Simulation summary

compound; system; theory; remark; shortest H-Cu distance [Å]; Bader charge of the H solute [e]; expansion normal to the boundary, relative to the clean one [Å]
H at the Σ9 (114)[1-10] symmetric tilt boundary in face-centred cubic Cu; interstitial impurity, 3.69 impurity atoms per nm²; DFT-r2SCAN; a lower structure may exist; 1.86; -0.29; 0.08